Simulation summary

1. Mg₃Y₃RhAgCu (P3): BLYP density of states within about 0.4 eV of the Fermi energy 0.774 states/eV per atom